DFT results

| Crystal | Symmetry | System | Method | E_surf [J m⁻²] |
|---|---|---|---|---|
| V3W2Re2Os2Al | I4/mmm | (118) surface | r2SCAN meta-GGA | 3.39 |
| Ti3Pt2CuInSn2 | Imm2 | (101) facet | r2SCAN meta-GGA | 1.57 |
| BaPd5 | P6/mmm | (11-20) facet | r2SCAN meta-GGA | 1.26 |
| Zn2In3Sn2N7 | P3 | (11-20) facet | r²SCAN+rVV10 | 1.63 |